{"formula": "Ge2SeS", "sg": "P21/m", "case": "(103) surface, ending in Se over S", "xc": "r2SCAN+rVV10", "change in distance of the outermost Se atoms from the slab midplane on relaxation [Å]": 0.07}
{"formula": "tetragonal ZnSiN₂", "sg": "I4̄2d, #122", "case": "(102)-oriented surface, N-terminated, with Zn₂Si₂N₂ beneath", "xc": "r²SCAN", "change in distance of the outermost N atoms from the slab midplane on relaxation [Å]": 0.07}
{"formula": "CF-type Al₂CaO₄", "case": "(100)-oriented surface, Ca-terminated, with O beneath", "xc": "r²SCAN", "change in distance of the outermost Ca atoms from the slab midplane on relaxation [Å]": -0.17}
{"formula": "monoclinic Fe₃Ge₄", "sg": "C2/m, #12", "case": "(201̄)-oriented surface, Ge-terminated, with Ge and Fe beneath", "xc": "r²SCAN", "change in distance of the outermost Ge atoms from the slab midplane on relaxation [Å]": -0.41}
{"formula": "cubic GaCoV₆", "sg": "Pm3̄, #200", "case": "(110)-oriented surface, terminated by half a layer of V, with 2 V and CoGa beneath", "xc": "r²SCAN", "change in distance of the outermost V atoms from the slab midplane on relaxation [Å]": -0.30}
{"formula": "ErCoSi", "sg": "Pnma", "case": "(100) surface, ending in Er over Co", "xc": "r²SCAN", "change in distance of the outermost Er atoms from the slab midplane on relaxation [Å]": -0.16}
{"formula": "α-FeSO₄", "case": "(110)-oriented surface, O-terminated, with S and 2 O beneath", "xc": "r2SCAN+U", "change in distance of the outermost O atoms from the slab midplane on relaxation [Å]": -0.05}
{"formula": "orthorhombic Nb₂MgO₄", "sg": "Pbcm, #57", "case": "(011)-oriented surface, terminated by half a layer of Nb, with 2 O, MgNb, 2 O and Nb beneath", "xc": "r²SCAN", "change in distance of the outermost Nb atoms from the slab midplane on relaxation [Å]": -0.01}
{"formula": "orthorhombic WB", "case": "(010)-oriented surface, B-terminated, with W beneath", "xc": "r²SCAN", "change in distance of the outermost B atoms from the slab midplane on relaxation [Å]": -0.24}
{"formula": "tetragonal InPtRhTi", "sg": "I4̄m2, #119", "case": "(112)-oriented surface, InPtRhTi-terminated, with InPtRhTi beneath", "xc": "r²SCAN", "change in distance of the outermost In atoms from the slab midplane on relaxation [Å]": 0.36, "change in distance of the outermost Pt atoms from the slab midplane on relaxation [Å]": -0.07, "change in distance of the outermost Rh atoms from the slab midplane on relaxation [Å]": -0.15, "change in distance of the outermost Ti atoms from the slab midplane on relaxation [Å]": -0.20}
{"formula": "trigonal Ti₃FeS₆", "sg": "P3̄1c, #163", "case": "(112̄0)-oriented surface, terminated by S (out of 3 S), with 2 S (out of 3 S), FeTi₃, 3 S, 3 S and FeTi₃ beneath", "xc": "r²SCAN", "change in distance of the outermost S atoms from the slab midplane on relaxation [Å]": -0.04}
{"formula": "cubic Ta₃TiC₄", "sg": "Pm3̄m, #221", "case": "(110)-oriented surface, terminated by half a layer of Ta₂C₂, with TiTaC₂ beneath", "xc": "r²SCAN", "change in distance of the outermost Ta atoms from the slab midplane on relaxation [Å]": -0.25, "change in distance of the outermost C atoms from the slab midplane on relaxation [Å]": -0.06}